Calculated properties

* triclinic CrFeLaMnN4 (space group P1, #1): r2SCAN max. atomic moment 3.41 Bohr magnetons, saturation magnetisation μ_0M_s 0.03 T, absolute value of the spin polarization at E_F 10 %, magnetic energy difference ΔE = E_other − E_FM (lowest-energy other order) -345 meV per magnetic atom
* trigonal O6Re2Tc (space group P-31m, #162): r2SCAN+U max. atomic moment 1.61 Bohr magnetons, saturation magnetisation μ_0M_s 0.00 T, magnetic energy difference ΔE = E_other − E_FM (lowest-energy other order) -45 meV per magnetic atom
* hexagonal CoRuSiSr6 (space group P6_3/mmc, #194): r2SCAN volume 40.4 Å3/atom
* hexagonal NO7TiV (space group P6_3mc, #186): r2SCAN+rVV10 ΔH_f -1.82 eV per atom